| Compound | Space group | System | Theory | Remark | Result |
|---|---|---|---|---|---|
| Ru4Al3B2 | P4/mmm | r2SCAN structure | LAK | - | areal ballistic conductance for transport normal to the (001) plane 0.443 ×10¹⁵ S/m²; areal ballistic conductance for transport normal to the (100) plane 0.253 ×10¹⁵ S/m²; areal ballistic conductance for transport normal to the (110) plane 0.260 ×10¹⁵ S/m²; areal ballistic conductance for transport normal to the (101) plane 0.429 ×10¹⁵ S/m²; areal ballistic conductance for transport normal to the (111) plane 0.416 ×10¹⁵ S/m² |
| reaction AlH(EtCp)* → AlH* + (EtCp)* on Al-terminated RuAl(100) | - | - | RPBE//rev-vdW-DF2 | this method puts whole depositions too far uphill | ΔE of reaction with adsorbates at infinite separation -0.05 eV |
| adsorbate-free W(110) | - | surface W atom (bonded to 10 W, and to C and O of the adsorbate; 0.1 Å above the adsorbate-free surface's top heavy atom; one of 2 alike) beside the adsorbed product of the step CoCp(CO)2 → Co(C5H5)(CO)* + CO*, coverage 0.88 per nm² | RPBE ΔSCF on r2SCAN+rVV10 geometries | its lab check passed, but had no case like this; the product may have lower forms | tungsten 4f7/2 electron binding energy below the Fermi level after calibration against a single experimental peak 31.38 eV; W 4f7/2 binding energy shift relative to the substrate peak -0.02 eV |
| one Mn atom on free-standing monolayer graphene with a single C vacancy at 4% biaxial stretching | - | - | HSE06+rVV10 on r2SCAN+rVV10 geometries | the same calculation in r2SCAN+rVV10 missed its lab check | E_bind at the most favourable binding site, free-atom reference, positive when bound 5.95 eV; penetration transition-state energy vs. free atom -4.59 eV; ΔE at the most stable site, relative to an adatom on the defect-free sheet -5.57 eV; energy change from an adatom on the pristine sheet to the transition state for crossing the sheet -4.21 eV |